Au2Ca5Sb5 [C2/m, no. 12] was studied in r2SCAN+rVV10, where its absorption of a small sphere in water (400 to 700 nm) equals 14 μm²/μm³ and its absorption of a small sphere in water (700 to 1350 nm) equals 4.5 μm²/μm³. In3Mg3Y2 [Pmmm, no. 47] was studied in r²SCAN, where its absorption of a small sphere in water (400 to 700 nm) equals 16 μm²/μm³ and its absorption of a small sphere in water (700 to 1350 nm) equals 5.3 μm²/μm³. Within r2SCAN+rVV10, GaSe3SnTl [Cmcm, no. 63] is found to have an absorption of a small sphere in water (400 to 700 nm) of 7.3 μm²/μm³ and an absorption of a small sphere in water (700 to 1350 nm) of 2.3 μm²/μm³. Al4Ir5Sc [P4/mmm, no. 123] was studied in r²SCAN, where its absorption of a small sphere in water (400 to 700 nm) equals 17 μm²/μm³ and its absorption of a small sphere in water (700 to 1350 nm) equals 7.7 μm²/μm³. Within r²SCAN, OPdY3 [Cmcm, no. 63] is found to have an absorption of a small sphere in water (400 to 700 nm) of 29 μm²/μm³ and an absorption of a small sphere in water (700 to 1350 nm) of 6.5 μm²/μm³. Within r²SCAN, YIrZn11 [C2/m] is found to have an absorption of a small sphere in water (400 to 700 nm) of 15 μm²/μm³ and an absorption of a small sphere in water (700 to 1350 nm) of 3.7 μm²/μm³. Au12GaMg3 [P4/mmm, no. 123] was studied in r²SCAN, where its absorption of a small sphere in water (400 to 700 nm) equals 24 μm²/μm³ and its absorption of a small sphere in water (700 to 1350 nm) equals 2.0 μm²/μm³. Au8Cu3In2 [Cmmm, no. 65] was studied in r²SCAN, where its absorption of a small sphere in water (400 to 700 nm) equals 22 μm²/μm³ and its absorption of a small sphere in water (700 to 1350 nm) equals 2.1 μm²/μm³. Ca3Ge5 [Cmcm, no. 63] was studied in r²SCAN, where its absorption of a small sphere in water (400 to 700 nm) equals 12 μm²/μm³ and its absorption of a small sphere in water (700 to 1350 nm) equals 5.4 μm²/μm³. Within r²SCAN, AuC2Nb4Sn [P-6m2, no. 187] is found to have an absorption of a small sphere in water (400 to 700 nm) of 14 μm²/μm³ and an absorption of a small sphere in water (700 to 1350 nm) of 3.9 μm²/μm³. Within r²SCAN, Pt2Ru3V3 [Pmmm, no. 47] is found to have an absorption of a small sphere in water (400 to 700 nm) of 7.0 μm²/μm³ and an absorption of a small sphere in water (700 to 1350 nm) of 3.0 μm²/μm³. Pd7Si4Y3 [C2/m, no. 12] was studied in r²SCAN, where its absorption of a small sphere in water (400 to 700 nm) equals 18 μm²/μm³ and its absorption of a small sphere in water (700 to 1350 nm) equals 6.2 μm²/μm³. Within r²SCAN, AgAu7 [Fm-3m, no. 225] is found to have an absorption of a small sphere in water (400 to 700 nm) of 34 μm²/μm³ and an absorption of a small sphere in water (700 to 1350 nm) of 0.62 μm²/μm³. Within r²SCAN, As4Ba2Ni3 [Fmmm, no. 69] is found to have an absorption of a small sphere in water (400 to 700 nm) of 13 μm²/μm³ and an absorption of a small sphere in water (700 to 1350 nm) of 2.6 μm²/μm³. Within r²SCAN, AsGeIr2 [Pmc21, no. 26] is found to have an absorption of a small sphere in water (400 to 700 nm) of 8.9 μm²/μm³ and an absorption of a small sphere in water (700 to 1350 nm) of 3.0 μm²/μm³. Within r²SCAN, Au4La5Zn [P4/mmm, no. 123] is found to have an absorption of a small sphere in water (400 to 700 nm) of 31 μm²/μm³ and an absorption of a small sphere in water (700 to 1350 nm) of 6.4 μm²/μm³. In2Mg5Sn [Immm, no. 71] was studied in r²SCAN, where its absorption of a small sphere in water (400 to 700 nm) equals 7.0 μm²/μm³ and its absorption of a small sphere in water (700 to 1350 nm) equals 2.6 μm²/μm³. Within r²SCAN, titanium monotelluride [P-6m2, no. 187] is found to have an absorption of a small sphere in water (400 to 700 nm) of 12 μm²/μm³ and an absorption of a small sphere in water (700 to 1350 nm) of 5.1 μm²/μm³. La3RhSn5 [P-62m] was studied in r²SCAN, where its absorption of a small sphere in water (400 to 700 nm) equals 13 μm²/μm³ and its absorption of a small sphere in water (700 to 1350 nm) equals 5.6 μm²/μm³. BePt [Pm-3m, no. 221] was studied in r²SCAN, where its absorption of a small sphere in water (400 to 700 nm) equals 19 μm²/μm³ and its absorption of a small sphere in water (700 to 1350 nm) equals 6.1 μm²/μm³. Ba2Ag5Al5 [Amm2] was studied in r²SCAN, where its absorption of a small sphere in water (400 to 700 nm) equals 15 μm²/μm³ and its absorption of a small sphere in water (700 to 1350 nm) equals 5.0 μm²/μm³. Ba3Pt2Zn3 [Cmcm, no. 63] was studied in r²SCAN, where its absorption of a small sphere in water (400 to 700 nm) equals 27 μm²/μm³ and its absorption of a small sphere in water (700 to 1350 nm) equals 6.9 μm²/μm³. SrSnSi [C2/m] was studied in r²SCAN, where its absorption of a small sphere in water (400 to 700 nm) equals 8.5 μm²/μm³ and its absorption of a small sphere in water (700 to 1350 nm) equals 1.8 μm²/μm³. Within r²SCAN, CaInLi2 [Fm-3m, no. 225] is found to have an absorption of a small sphere in water (400 to 700 nm) of 18 μm²/μm³ and an absorption of a small sphere in water (700 to 1350 nm) of 11 μm²/μm³. Within r²SCAN, Au2Ga4La3 [C2/m, no. 12] is found to have an absorption of a small sphere in water (400 to 700 nm) of 17 μm²/μm³ and an absorption of a small sphere in water (700 to 1350 nm) of 4.0 μm²/μm³. CaInLaMg [F-43m, no. 216] was studied in r²SCAN, where its absorption of a small sphere in water (400 to 700 nm) equals 23 μm²/μm³ and its absorption of a small sphere in water (700 to 1350 nm) equals 5.7 μm²/μm³. Within r²SCAN, CuPd8Si2 [Immm, no. 71] is found to have an absorption of a small sphere in water (400 to 700 nm) of 18 μm²/μm³ and an absorption of a small sphere in water (700 to 1350 nm) of 4.3 μm²/μm³. ZrRhZn [P-62m] was studied in r²SCAN, where its absorption of a small sphere in water (400 to 700 nm) equals 12 μm²/μm³ and its absorption of a small sphere in water (700 to 1350 nm) equals 5.9 μm²/μm³. Within r²SCAN, PSi2Ti5 [I4/mcm, no. 140] is found to have an absorption of a small sphere in water (400 to 700 nm) of 15 μm²/μm³ and an absorption of a small sphere in water (700 to 1350 nm) of 6.0 μm²/μm³. Ga3NbPd12 [P4/mmm, no. 123] was studied in r²SCAN, where its absorption of a small sphere in water (400 to 700 nm) equals 11 μm²/μm³ and its absorption of a small sphere in water (700 to 1350 nm) equals 3.0 μm²/μm³. Within r²SCAN, Bi2MgRh [P-3m1, no. 164] is found to have an absorption of a small sphere in water (400 to 700 nm) of 18 μm²/μm³ and an absorption of a small sphere in water (700 to 1350 nm) of 3.8 μm²/μm³. NiZr2 [Pnma, no. 62] was studied in r²SCAN, where its absorption of a small sphere in water (400 to 700 nm) equals 11 μm²/μm³ and its absorption of a small sphere in water (700 to 1350 nm) equals 4.6 μm²/μm³.